Relaxed structures from a DFT study of these cases:
- bis(ethylcyclopentadienyl)ruthenium adsorbed on a full inhibitor layer of aniline (bound by aniline → C6H6N* + H*; 1.7 per nm²) on bare amorphous HfO2
- the reaction [C6H5N]H* + Ru(EtCp)2 → [C6H5N]Ru(EtCp)* + EtCpH (Ru(EtCp)2 = bis(ethylcyclopentadienyl)ruthenium) at a full inhibitor layer of aniline (bound by aniline → C6H6N* + H*; 1.7 per nm²) on bare amorphous HfO2
- bis(ethylcyclopentadienyl)ruthenium adsorbed on a full inhibitor layer of aniline (bound by aniline → C6H6N* + H*; 1.7 per nm²), less one molecule per cell, on bare amorphous HfO2
- the reaction Ru(EtCp)2 → Ru(EtCp)* + EtCp* (Ru(EtCp)2 = bis(ethylcyclopentadienyl)ruthenium) at a full inhibitor layer of aniline (bound by aniline → C6H6N* + H*; 1.7 per nm²), less one molecule per cell, on bare amorphous HfO2
- the reaction [C6H5N]H* + Ru(EtCp)2 → [C6H5N]Ru(EtCp)* + EtCpH (Ru(EtCp)2 = bis(ethylcyclopentadienyl)ruthenium) at a full inhibitor layer of aniline (bound by aniline → C6H6N* + H*; 1.7 per nm²), less one molecule per cell, on bare amorphous HfO2

They can include metastable forms and reference structures, such as a clean host or a free molecule. Learned potentials proposed many of the starting structures, and made any amorphous part.

A slab (C20H31Hf28NO59Ru), relaxed in r2SCAN+rVV10 with the first 49 atoms held:
140
Lattice="11.0452 0 0 -0.3012 10.8186 0 0 0 30" pbc="T T F"
H 3.936 6.808 6
O 4.147 7.473 6.655
H 0.503 1.544 7.021
H 2.618 3.776 7.005
O 1.034 0.885 7.479
O 1.971 3.436 7.627
H 6.892 8.544 7.691
O 1.544 9.102 7.87
O 9.528 8.735 8.066
Hf 3.057 7.979 8.209
H 4.377 10.627 8.22
O 2.018 6.307 8.3
O 4.565 9.685 8.312
O 6.901 8.257 8.61
Hf -0.088 9.996 8.559
O 10.165 4.413 8.75
Hf 2.333 1.742 8.914
O 4.261 1.958 8.916
Hf 1.026 4.792 8.981
H 6.879 6.044 8.958
O 9.872 0.572 9.287
O 6.962 5.309 9.578
O 7.571 2.533 9.751
Hf 8.725 8.243 9.782
O 1.72 0.124 9.932
Hf 5.617 9.168 10.042
O 1.548 3.061 10.13
Hf 8.717 4.309 10.109
O 3.958 7.954 10.117
Hf 5.618 2.347 10.356
O 9.403 6.454 10.389
O 10.53 9.066 10.431
O 5.564 0.263 10.567
Hf 8.797 1.012 10.78
O 7.66 9.826 10.836
O 0.983 5.385 10.872
O 5.046 4.194 10.951
O 6.887 7.56 10.973
O 9.74 2.813 11.216
Hf 6.206 5.764 11.69
O 1.466 8.172 11.661
Hf 0.733 10.249 11.7
Hf -0.152 6.857 11.828
Hf 0.517 3.438 11.92
O 7.726 4.499 11.956
O 4.279 2.079 12.061
O 6.846 1.814 12.203
Hf 3.387 7.977 12.179
O 5.192 9.052 12.168
O 9.93 0.148 12.285
O 4.137 6.125 12.35
O 0.967 1.474 12.356
O 10.308 5.041 12.602
O 2.817 10.201 12.559
Hf 5.156 0.303 12.657
Hf 7.385 8.725 12.747
Hf 3.962 3.946 12.765
O 9.412 8.067 12.852
O 2.014 4.118 13.165
O 6.756 6.911 13.41
Hf 7.44 3.121 13.631
O 6.658 10.432 13.606
O 5.732 4.457 13.672
O 0.473 9.857 13.727
O 0.498 6.848 13.891
Hf 10.722 1.014 13.994
O 10.949 3.084 14.232
O 3.069 8.144 14.227
O 8.745 1.643 14.371
O 4.42 0.359 14.529
Hf 10.382 5.106 14.581
O 3.756 3.084 14.732
O 8.386 4.71 14.664
Hf 2.331 10.126 14.743
Hf 10.255 8.555 14.791
O 7.965 8.678 14.941
O 1.541 1.117 15.024
O 6.295 2.436 15.115
Hf 1.825 3.129 15.224
Hf 7.616 6.544 15.177
Hf 2.01 6.817 15.335
Hf 7.661 10.795 15.281
O 9.699 10.448 15.446
O 9.619 6.773 15.637
O 0.981 5.024 15.728
Hf 5.087 4.367 15.831
O 3.556 5.641 15.812
O 1.067 8.531 15.905
Hf 5.053 1.28 16.275
O 6.344 5.833 16.381
O 6.649 0.203 16.695
O 3.215 10.565 16.657
H 0.27 0.733 17.225
O 4.87 3.007 17.238
H 10.488 3.688 17.176
N 1.895 2.84 17.295
H 2.667 10.473 17.449
H 2.392 3.626 17.711
C 9.545 3.633 17.706
H 8.919 5.779 17.925
C 0.975 0.721 18.046
H 9.351 1.436 18.127
C 8.735 4.735 18.137
C 1.878 1.788 18.192
C 8.963 2.437 18.236
H 0.486 5.914 18.28
H 1.268 7.462 18.685
H 5.778 5.2 18.793
H -0.006 9.646 18.762
C 7.654 4.227 18.931
C 0.697 10.458 18.915
C 7.805 2.806 18.983
C 1.057 6.45 19.043
H 2.014 5.936 19.168
C 2.783 1.728 19.271
H 3.496 2.536 19.395
H 7.151 2.121 19.5
C 6.556 5.035 19.546
H 6.948 6.026 19.794
Ru 9.575 3.768 19.865
C 1.609 10.402 19.967
C 2.795 0.646 20.139
H 1.444 3.785 20.05
H 10.428 7.114 20.237
C 0.279 6.497 20.358
H 5.465 3.438 20.52
H 1.624 9.555 20.641
C 0.561 3.915 20.652
C 5.934 4.389 20.776
C -0.128 5.15 20.871
H 3.508 0.629 20.955
H 0.892 6.996 21.12
H 5.164 5.032 21.206
C 10.923 2.874 21.347
H 0.164 1.834 21.356
H 6.69 4.195 21.54
C 9.8 4.859 21.724
C 9.804 3.458 22.014
H 9.085 5.582 22.087
H 9.092 2.937 22.635

A slab (C20H31Hf28NO59Ru), relaxed in r2SCAN+rVV10 with the first 49 atoms held:
140
Lattice="11.0452 0 0 -0.3012 10.8186 0 0 0 30" pbc="T T F"
H 3.936 6.808 6
O 4.147 7.473 6.655
H 0.503 1.544 7.021
H 2.618 3.776 7.005
O 1.034 0.885 7.479
O 1.971 3.436 7.627
H 6.892 8.544 7.691
O 1.544 9.102 7.87
O 9.528 8.735 8.066
Hf 3.057 7.979 8.209
H 4.377 10.627 8.22
O 2.018 6.307 8.3
O 4.565 9.685 8.312
O 6.901 8.257 8.61
Hf -0.088 9.996 8.559
O 10.165 4.413 8.75
Hf 2.333 1.742 8.914
O 4.261 1.958 8.916
Hf 1.026 4.792 8.981
H 6.879 6.044 8.958
O 9.872 0.572 9.287
O 6.962 5.309 9.578
O 7.571 2.533 9.751
Hf 8.725 8.243 9.782
O 1.72 0.124 9.932
Hf 5.617 9.168 10.042
O 1.548 3.061 10.13
Hf 8.717 4.309 10.109
O 3.958 7.954 10.117
Hf 5.618 2.347 10.356
O 9.403 6.454 10.389
O 10.53 9.066 10.431
O 5.564 0.263 10.567
Hf 8.797 1.012 10.78
O 7.66 9.826 10.836
O 0.983 5.385 10.872
O 5.046 4.194 10.951
O 6.887 7.56 10.973
O 9.74 2.813 11.216
Hf 6.206 5.764 11.69
O 1.466 8.172 11.661
Hf 0.733 10.249 11.7
Hf -0.152 6.857 11.828
Hf 0.517 3.438 11.92
O 7.726 4.499 11.956
O 4.279 2.079 12.061
O 6.846 1.814 12.203
Hf 3.387 7.977 12.179
O 5.192 9.052 12.168
O 9.911 0.159 12.287
O 0.956 1.475 12.343
O 4.156 6.129 12.329
O 10.302 5.048 12.588
O 2.807 10.205 12.554
Hf 5.144 0.293 12.652
Hf 7.386 8.719 12.746
Hf 3.972 3.951 12.767
O 9.405 8.065 12.853
O 2.03 4.1 13.16
O 6.768 6.896 13.416
Hf 7.465 3.124 13.61
O 6.674 10.437 13.59
O 5.751 4.443 13.656
O 0.452 9.873 13.701
O 0.497 6.858 13.915
Hf 10.714 1.023 13.993
O 10.956 3.101 14.205
O 3.057 8.139 14.244
O 8.733 1.651 14.4
O 4.458 0.241 14.547
Hf 10.392 5.132 14.561
O 3.779 2.97 14.723
O 8.399 4.704 14.691
Hf 2.283 10.116 14.744
Hf 10.267 8.561 14.793
O 1.515 1.127 14.999
O 7.932 8.664 14.959
O 6.31 2.494 15.136
Hf 1.853 3.145 15.196
Hf 7.617 6.546 15.191
Hf 7.658 10.773 15.276
Hf 2.018 6.806 15.411
O 9.684 10.438 15.417
O 3.582 5.542 15.493
O 0.962 5.012 15.717
O 9.61 6.775 15.653
Hf 5.134 4.332 15.78
O 1.056 8.631 15.836
Hf 5.026 1.295 16.215
O 6.364 5.788 16.416
O 6.622 0.222 16.674
O 3.067 10.78 16.7
H 10.426 2.834 16.771
H 4.411 8.541 17.04
O 4.824 3.006 17.23
N 1.993 2.849 17.284
H 2.696 0.083 17.382
C 10.721 2.247 17.637
H 2.608 5.622 17.646
H 2.906 2.879 17.728
C 2.175 6.573 17.937
H 4.892 7.099 17.899
H 8.71 1.623 18.022
C 1.033 2.223 18.032
C 4.356 8.042 18.019
H 0.001 6.032 18.182
C 9.746 1.565 18.347
C 0.792 6.749 18.34
C 2.919 7.763 18.33
H 6.088 9.103 18.759
C 0.681 8.04 18.926
C 1.972 8.649 18.926
C 5.051 8.924 19.046
H 4.567 9.9 19.123
C 1.339 1.497 19.205
H -0.223 8.492 19.305
H 2.19 9.629 19.323
H 5.228 5.579 19.351
C 10.073 0.835 19.487
H 2.368 1.486 19.557
H 5.976 4 19.559
H 3.546 3.713 19.676
C 0.354 0.82 19.91
H 9.307 0.31 20.044
H 5.026 8.455 20.032
C 5.383 4.764 20.061
Ru 2.049 6.784 20.087
C 4.052 4.189 20.521
H 0.628 0.271 20.806
H 5.963 5.154 20.9
H 1.135 4.173 20.952
C 3.122 5.187 21.138
H 4.232 3.392 21.254
C 1.706 5.022 21.301
C 3.469 6.448 21.718
H 4.461 6.871 21.753
C 1.191 6.17 21.978
H 0.157 6.345 22.236
C 2.283 7.058 22.229
H 2.222 8.018 22.718

A slab (C6H13Hf28NO59), relaxed in r2SCAN+rVV10 with the first 49 atoms held:
107
Lattice="11.0452 0 0 -0.3012 10.8186 0 0 0 25" pbc="T T F"
H 3.936 6.808 6
O 4.147 7.473 6.655
H 0.503 1.544 7.021
H 2.618 3.776 7.005
O 1.034 0.885 7.479
O 1.971 3.436 7.627
H 6.892 8.544 7.691
O 1.544 9.102 7.87
O 9.528 8.735 8.066
Hf 3.057 7.979 8.209
H 4.377 10.627 8.22
O 2.018 6.307 8.3
O 4.565 9.685 8.312
O 6.901 8.257 8.61
Hf -0.088 9.996 8.559
O 10.165 4.413 8.75
Hf 2.333 1.742 8.914
O 4.261 1.958 8.916
Hf 1.026 4.792 8.981
H 6.879 6.044 8.958
O 9.872 0.572 9.287
O 6.962 5.309 9.578
O 7.571 2.533 9.751
Hf 8.725 8.243 9.782
O 1.72 0.124 9.932
Hf 5.617 9.168 10.042
O 1.548 3.061 10.13
Hf 8.717 4.309 10.109
O 3.958 7.954 10.117
Hf 5.618 2.347 10.356
O 9.403 6.454 10.389
O 10.53 9.066 10.431
O 5.564 0.263 10.567
Hf 8.797 1.012 10.78
O 7.66 9.826 10.836
O 0.983 5.385 10.872
O 5.046 4.194 10.951
O 6.887 7.56 10.973
O 9.74 2.813 11.216
Hf 6.206 5.764 11.69
O 1.466 8.172 11.661
Hf 0.733 10.249 11.7
Hf -0.152 6.857 11.828
Hf 0.517 3.438 11.92
O 7.726 4.499 11.956
O 4.279 2.079 12.061
O 6.846 1.814 12.203
Hf 3.387 7.977 12.179
O 5.192 9.052 12.168
O 9.924 0.152 12.286
O 0.96 1.472 12.346
O 4.141 6.125 12.346
O 10.295 5.043 12.583
O 2.814 10.208 12.553
Hf 5.156 0.297 12.653
Hf 3.962 3.947 12.769
Hf 7.382 8.721 12.754
O 9.405 8.065 12.854
O 2.019 4.131 13.167
O 6.761 6.898 13.416
Hf 7.436 3.12 13.633
O 6.666 10.43 13.617
O 5.727 4.452 13.682
O 0.472 9.841 13.716
O 0.498 6.846 13.876
Hf 10.717 1.016 13.997
O -0.084 3.094 14.207
O 3.071 8.15 14.221
O 8.729 1.642 14.393
O 4.432 0.303 14.537
Hf 10.387 5.112 14.554
O 3.742 3.055 14.744
O 8.4 4.685 14.687
Hf 2.305 10.13 14.737
Hf 10.252 8.544 14.789
O 1.533 1.114 14.984
O 7.948 8.658 14.957
O 6.287 2.476 15.149
Hf 1.825 3.14 15.246
Hf 7.613 6.527 15.189
Hf 2.012 6.808 15.309
Hf 7.673 10.773 15.301
O 9.701 10.421 15.403
O 9.61 6.757 15.629
O 0.961 5.036 15.725
O 3.569 5.636 15.744
Hf 5.083 4.35 15.852
O 1.074 8.522 15.896
Hf 5.033 1.274 16.246
O 6.389 5.762 16.424
O 6.62 0.198 16.685
O 3.097 10.69 16.689
H 10.381 3.236 16.835
O 4.796 2.975 17.249
N 1.89 2.769 17.309
H 2.447 10.73 17.402
C 10.562 2.36 17.45
H 8.475 1.897 17.595
H 2.753 2.731 17.839
C 9.48 1.613 17.897
C 0.837 2.074 17.857
C 9.668 0.552 18.775
C 0.998 1.031 18.794
H 8.523 10.794 19.131
C 10.959 0.285 19.231
H 1.989 0.833 19.195
H -0.226 10.308 19.948

A slab (C6H13Hf28NO59), relaxed in r2SCAN+rVV10 with the first 49 atoms held:
107
Lattice="11.0452 0 0 -0.3012 10.8186 0 0 0 25" pbc="T T F"
H 3.936 6.808 6
O 4.147 7.473 6.655
H 0.503 1.544 7.021
H 2.618 3.776 7.005
O 1.034 0.885 7.479
O 1.971 3.436 7.627
H 6.892 8.544 7.691
O 1.544 9.102 7.87
O 9.528 8.735 8.066
Hf 3.057 7.979 8.209
H 4.377 10.627 8.22
O 2.018 6.307 8.3
O 4.565 9.685 8.312
O 6.901 8.257 8.61
Hf -0.088 9.996 8.559
O 10.165 4.413 8.75
Hf 2.333 1.742 8.914
O 4.261 1.958 8.916
Hf 1.026 4.792 8.981
H 6.879 6.044 8.958
O 9.872 0.572 9.287
O 6.962 5.309 9.578
O 7.571 2.533 9.751
Hf 8.725 8.243 9.782
O 1.72 0.124 9.932
Hf 5.617 9.168 10.042
O 1.548 3.061 10.13
Hf 8.717 4.309 10.109
O 3.958 7.954 10.117
Hf 5.618 2.347 10.356
O 9.403 6.454 10.389
O 10.53 9.066 10.431
O 5.564 0.263 10.567
Hf 8.797 1.012 10.78
O 7.66 9.826 10.836
O 0.983 5.385 10.872
O 5.046 4.194 10.951
O 6.887 7.56 10.973
O 9.74 2.813 11.216
Hf 6.206 5.764 11.69
O 1.466 8.172 11.661
Hf 0.733 10.249 11.7
Hf -0.152 6.857 11.828
Hf 0.517 3.438 11.92
O 7.726 4.499 11.956
O 4.279 2.079 12.061
O 6.846 1.814 12.203
Hf 3.387 7.977 12.179
O 5.192 9.052 12.168
O 9.93 0.148 12.286
O 0.965 1.474 12.358
O 4.134 6.124 12.352
O 10.304 5.042 12.594
O 2.816 10.207 12.558
Hf 5.154 0.301 12.656
Hf 7.384 8.716 12.748
Hf 3.961 3.945 12.773
O 9.411 8.067 12.851
O 2.01 4.123 13.167
O 6.759 6.901 13.415
Hf 7.435 3.119 13.635
O 6.66 10.426 13.602
O 5.731 4.456 13.678
O 0.475 9.855 13.727
O 0.501 6.854 13.881
Hf 10.719 1.011 13.994
O 10.942 3.085 14.231
O 3.08 8.157 14.222
O 8.74 1.634 14.385
O 4.426 0.351 14.533
Hf 10.398 5.114 14.567
O 3.743 3.094 14.744
O 8.409 4.689 14.68
Hf 2.33 10.131 14.747
Hf 10.26 8.546 14.791
O 7.962 8.663 14.944
O 1.536 1.115 15.026
O 6.289 2.448 15.123
Hf 1.807 3.125 15.234
Hf 7.621 6.525 15.185
Hf 2.028 6.819 15.32
Hf 7.665 10.769 15.277
O 9.701 10.436 15.438
O 9.618 6.762 15.633
O 0.992 5.04 15.72
O 3.581 5.673 15.822
Hf 5.08 4.357 15.852
O 1.076 8.521 15.901
Hf 5.059 1.27 16.279
O 6.403 5.764 16.418
O 6.667 0.209 16.695
O 3.194 10.6 16.668
O 4.851 2.985 17.243
H 0.193 0.731 17.267
N 1.746 2.889 17.303
H 2.633 10.536 17.455
H 2.124 3.727 17.741
C 0.915 0.74 18.072
C 1.773 1.842 18.214
H 0.031 9.632 18.791
C 0.696 10.476 18.938
C 2.674 1.837 19.295
H 3.345 2.678 19.418
C 1.616 10.464 19.982
C 2.742 0.753 20.16
H 1.677 9.618 20.654
H 3.454 0.772 20.977

A slab (C20H31Hf28NO59Ru), relaxed in r2SCAN+rVV10 with the first 49 atoms held:
140
Lattice="11.0452 0 0 -0.3012 10.8186 0 0 0 30" pbc="T T F"
H 3.936 6.808 6
O 4.147 7.473 6.655
H 0.503 1.544 7.021
H 2.618 3.776 7.005
O 1.034 0.885 7.479
O 1.971 3.436 7.627
H 6.892 8.544 7.691
O 1.544 9.102 7.87
O 9.528 8.735 8.066
Hf 3.057 7.979 8.209
H 4.377 10.627 8.22
O 2.018 6.307 8.3
O 4.565 9.685 8.312
O 6.901 8.257 8.61
Hf -0.088 9.996 8.559
O 10.165 4.413 8.75
Hf 2.333 1.742 8.914
O 4.261 1.958 8.916
Hf 1.026 4.792 8.981
H 6.879 6.044 8.958
O 9.872 0.572 9.287
O 6.962 5.309 9.578
O 7.571 2.533 9.751
Hf 8.725 8.243 9.782
O 1.72 0.124 9.932
Hf 5.617 9.168 10.042
O 1.548 3.061 10.13
Hf 8.717 4.309 10.109
O 3.958 7.954 10.117
Hf 5.618 2.347 10.356
O 9.403 6.454 10.389
O 10.53 9.066 10.431
O 5.564 0.263 10.567
Hf 8.797 1.012 10.78
O 7.66 9.826 10.836
O 0.983 5.385 10.872
O 5.046 4.194 10.951
O 6.887 7.56 10.973
O 9.74 2.813 11.216
Hf 6.206 5.764 11.69
O 1.466 8.172 11.661
Hf 0.733 10.249 11.7
Hf -0.152 6.857 11.828
Hf 0.517 3.438 11.92
O 7.726 4.499 11.956
O 4.279 2.079 12.061
O 6.846 1.814 12.203
Hf 3.387 7.977 12.179
O 5.192 9.052 12.168
O 9.907 0.155 12.289
O 0.947 1.469 12.34
O 4.158 6.131 12.297
O 10.309 5.045 12.594
O 2.815 10.212 12.561
Hf 5.131 0.291 12.652
Hf 3.964 3.965 12.749
Hf 7.389 8.721 12.744
O 9.4 8.064 12.864
O 2.03 4.043 13.15
O 6.772 6.893 13.426
Hf 7.494 3.125 13.592
O 5.774 4.443 13.581
O 6.674 10.438 13.584
O 0.465 9.874 13.708
O 0.487 6.861 13.928
Hf 10.715 1.018 13.996
O 10.943 3.097 14.219
O 3.068 8.151 14.244
O 8.723 1.644 14.407
O 4.483 0.256 14.563
Hf 10.399 5.143 14.571
O 3.812 2.879 14.738
O 8.39 4.728 14.693
Hf 10.299 8.563 14.809
Hf 2.302 10.106 14.766
O 1.515 1.13 14.996
O 7.91 8.666 14.978
O 6.32 2.568 15.137
O 3.536 5.418 15.122
Hf 1.863 3.143 15.178
Hf 7.636 6.576 15.2
Hf 7.635 10.775 15.276
Hf 2.07 6.786 15.443
O 9.669 10.436 15.413
Hf 5.136 4.36 15.627
O 0.964 4.998 15.717
O 9.61 6.785 15.674
O 1.067 8.627 15.853
Hf 4.97 1.391 16.193
O 6.357 5.809 16.432
O 6.581 0.32 16.645
H 4.516 6.891 16.734
O 3.099 10.804 16.696
H 10.528 2.338 16.883
O 4.866 3.216 17.238
N 2.077 2.819 17.259
H 2.509 10.775 17.461
H 2.363 5.283 17.627
C 3.852 6.997 17.582
C 10.963 1.83 17.743
H 2.955 3.061 17.712
C 2.554 6.342 17.771
C 1.271 2.056 18.066
H 9.127 0.847 18.241
H 0.112 4.917 18.213
C 3.795 8.208 18.313
H 4.55 8.982 18.274
Ru 5.389 5.215 18.389
C 10.168 1 18.516
C 1.823 7.125 18.697
H 10.756 7.331 18.693
H 7.564 2.63 18.867
C 2.583 8.27 18.999
H 8.117 5.33 19.129
C 1.76 1.443 19.239
C 0.16 5.294 19.236
C 0.479 6.785 19.261
H 2.792 1.626 19.53
H 6.07 2.029 19.56
C 7.123 5.296 19.553
H 2.252 9.081 19.635
C 10.675 0.38 19.654
C 6.914 2.7 19.745
H 10.252 5.085 19.725
H 6.545 7.476 19.708
H 0.929 4.716 19.754
C 6.286 6.437 19.836
C 6.407 4.095 19.87
C 0.952 0.624 20.014
C 5.102 4.501 20.348
C 5.03 5.929 20.322
H 0.414 7.17 20.284
H 9.75 10.55 20.256
H 4.304 3.835 20.641
H 4.159 6.525 20.554
H 1.36 0.168 20.909
H 7.999 1.216 20.901
C 7.675 2.253 20.995
H 8.565 2.866 21.146
H 7.048 2.339 21.884

A slab (C20H31Hf28NO59Ru), relaxed in r2SCAN+rVV10 with the first 49 atoms held:
140
Lattice="11.0452 0 0 -0.3012 10.8186 0 0 0 30" pbc="T T F"
H 3.936 6.808 6
O 4.147 7.473 6.655
H 0.503 1.544 7.021
H 2.618 3.776 7.005
O 1.034 0.885 7.479
O 1.971 3.436 7.627
H 6.892 8.544 7.691
O 1.544 9.102 7.87
O 9.528 8.735 8.066
Hf 3.057 7.979 8.209
H 4.377 10.627 8.22
O 2.018 6.307 8.3
O 4.565 9.685 8.312
O 6.901 8.257 8.61
Hf -0.088 9.996 8.559
O 10.165 4.413 8.75
Hf 2.333 1.742 8.914
O 4.261 1.958 8.916
Hf 1.026 4.792 8.981
H 6.879 6.044 8.958
O 9.872 0.572 9.287
O 6.962 5.309 9.578
O 7.571 2.533 9.751
Hf 8.725 8.243 9.782
O 1.72 0.124 9.932
Hf 5.617 9.168 10.042
O 1.548 3.061 10.13
Hf 8.717 4.309 10.109
O 3.958 7.954 10.117
Hf 5.618 2.347 10.356
O 9.403 6.454 10.389
O 10.53 9.066 10.431
O 5.564 0.263 10.567
Hf 8.797 1.012 10.78
O 7.66 9.826 10.836
O 0.983 5.385 10.872
O 5.046 4.194 10.951
O 6.887 7.56 10.973
O 9.74 2.813 11.216
Hf 6.206 5.764 11.69
O 1.466 8.172 11.661
Hf 0.733 10.249 11.7
Hf -0.152 6.857 11.828
Hf 0.517 3.438 11.92
O 7.726 4.499 11.956
O 4.279 2.079 12.061
O 6.846 1.814 12.203
Hf 3.387 7.977 12.179
O 5.192 9.052 12.168
O 9.911 0.169 12.291
O 0.952 1.478 12.337
O 4.171 6.129 12.331
O 2.807 10.202 12.546
Hf 5.138 0.292 12.648
O 10.302 5.044 12.598
Hf 7.39 8.727 12.74
Hf 3.978 3.95 12.776
O 9.396 8.073 12.844
O 2.04 4.08 13.153
O 6.776 6.891 13.418
Hf 7.48 3.119 13.602
O 6.685 10.449 13.579
O 5.765 4.423 13.663
O 0.456 9.879 13.7
O 0.465 6.864 13.919
Hf 10.737 1.036 14.001
O -0.069 3.12 14.227
O 3.059 8.123 14.23
O 8.749 1.666 14.403
O 4.471 0.183 14.544
Hf 10.386 5.147 14.578
O 3.809 2.857 14.715
O 8.375 4.723 14.719
Hf 10.278 8.557 14.791
Hf 2.274 10.111 14.751
O 1.543 1.15 14.978
O 7.908 8.665 14.958
O 6.328 2.469 15.142
Hf 1.882 3.197 15.205
Hf 7.605 6.572 15.193
O 3.492 5.317 15.317
Hf 7.663 10.785 15.267
Hf 2.062 6.793 15.419
O 9.68 10.433 15.396
Hf 5.115 4.233 15.745
O 9.581 6.791 15.661
O 0.93 5.049 15.768
O 1.042 8.621 15.836
Hf 5.006 1.242 16.201
H 4.572 7.445 16.269
O 6.261 5.833 16.404
O 6.616 0.193 16.672
H 10.406 2.804 16.744
O 3.064 10.751 16.683
O 4.823 2.956 17.229
N 1.963 2.821 17.29
C 4.159 7.468 17.274
C 10.707 2.112 17.528
H 2.484 10.688 17.452
H 2.68 5.777 17.641
C 2.865 6.856 17.661
H 8.703 1.413 17.824
H 2.859 2.836 17.766
C 1.013 2.079 17.939
H 5.116 9.317 18.023
C 9.742 1.33 18.14
H 8.397 4.145 18.11
H 9.173 5.726 18.181
C 4.373 8.542 18.167
Ru 5.782 6.493 18.381
C 8.67 4.962 18.786
C 2.373 7.61 18.775
C 1.323 1.228 19.024
H 0.324 8.019 19.062
C 3.276 8.613 19.074
C 10.074 0.474 19.186
H 0.733 6.321 19.157
H 2.345 1.209 19.395
H 5.971 3.859 19.395
H 10.55 4.071 19.417
C 7.44 5.543 19.398
C 1.073 7.318 19.455
C 0.351 0.443 19.625
C 6.21 4.876 19.674
H 8.022 7.682 19.706
H 9.013 10.689 19.667
C 7.277 6.906 19.821
C 9.629 4.447 19.864
H 3.174 9.346 19.865
C 5.304 5.814 20.304
H 9.174 3.63 20.427
C 5.977 7.063 20.417
H 0.328 10.617 20.453
H 9.881 5.245 20.565
H 4.289 5.61 20.613
H 5.565 7.969 20.831
C 1.116 7.426 20.976
H 1.448 8.416 21.293
H 1.806 6.695 21.402
H 0.13 7.253 21.412

A slab (C6H13Hf28NO59), relaxed in r2SCAN+rVV10 with the first 49 atoms held:
107
Lattice="11.0452 0 0 -0.3012 10.8186 0 0 0 25" pbc="T T F"
H 3.936 6.808 6
O 4.147 7.473 6.655
H 0.503 1.544 7.021
H 2.618 3.776 7.005
O 1.034 0.885 7.479
O 1.971 3.436 7.627
H 6.892 8.544 7.691
O 1.544 9.102 7.87
O 9.528 8.735 8.066
Hf 3.057 7.979 8.209
H 4.377 10.627 8.22
O 2.018 6.307 8.3
O 4.565 9.685 8.312
O 6.901 8.257 8.61
Hf -0.088 9.996 8.559
O 10.165 4.413 8.75
Hf 2.333 1.742 8.914
O 4.261 1.958 8.916
Hf 1.026 4.792 8.981
H 6.879 6.044 8.958
O 9.872 0.572 9.287
O 6.962 5.309 9.578
O 7.571 2.533 9.751
Hf 8.725 8.243 9.782
O 1.72 0.124 9.932
Hf 5.617 9.168 10.042
O 1.548 3.061 10.13
Hf 8.717 4.309 10.109
O 3.958 7.954 10.117
Hf 5.618 2.347 10.356
O 9.403 6.454 10.389
O 10.53 9.066 10.431
O 5.564 0.263 10.567
Hf 8.797 1.012 10.78
O 7.66 9.826 10.836
O 0.983 5.385 10.872
O 5.046 4.194 10.951
O 6.887 7.56 10.973
O 9.74 2.813 11.216
Hf 6.206 5.764 11.69
O 1.466 8.172 11.661
Hf 0.733 10.249 11.7
Hf -0.152 6.857 11.828
Hf 0.517 3.438 11.92
O 7.726 4.499 11.956
O 4.279 2.079 12.061
O 6.846 1.814 12.203
Hf 3.387 7.977 12.179
O 5.192 9.052 12.168
O 9.927 0.15 12.284
O 0.962 1.471 12.344
O 4.142 6.125 12.348
O 10.294 5.043 12.582
O 2.816 10.207 12.555
Hf 5.158 0.298 12.653
Hf 3.96 3.948 12.769
Hf 7.382 8.721 12.755
O 9.405 8.065 12.855
O 2.018 4.133 13.167
O 6.76 6.899 13.418
Hf 7.435 3.12 13.632
O 6.666 10.429 13.621
O 5.725 4.448 13.685
O 0.473 9.839 13.716
O 0.496 6.848 13.876
Hf 10.719 1.017 13.993
O -0.081 3.094 14.202
O 3.072 8.15 14.22
O 8.73 1.641 14.383
O 4.431 0.308 14.536
Hf 10.388 5.111 14.552
O 3.735 3.061 14.745
O 8.401 4.685 14.685
Hf 2.306 10.129 14.733
Hf 10.252 8.542 14.788
O 1.536 1.113 14.982
O 7.951 8.658 14.962
O 6.288 2.474 15.153
Hf 7.612 6.525 15.191
Hf 1.821 3.139 15.252
Hf 2.015 6.809 15.31
Hf 7.68 10.776 15.304
O 9.707 10.422 15.401
O 9.61 6.754 15.629
O 0.963 5.037 15.722
O 3.573 5.643 15.753
Hf 5.078 4.345 15.856
O 1.076 8.52 15.898
Hf 5.04 1.265 16.247
O 6.394 5.75 16.427
O 6.623 0.189 16.689
O 3.104 10.677 16.686
H 10.383 3.404 16.884
O 4.782 2.963 17.247
N 1.85 2.764 17.321
C 10.506 2.464 17.411
H 2.459 10.693 17.402
H 8.397 2.105 17.497
C 9.38 1.741 17.783
C 0.76 2.08 17.808
H 2.705 2.655 17.855
C 9.502 0.6 18.57
C 0.851 0.959 18.661
H 8.623 0.042 18.867
C 10.772 0.234 19.018
H 1.822 0.684 19.066
H 10.582 10.193 19.669
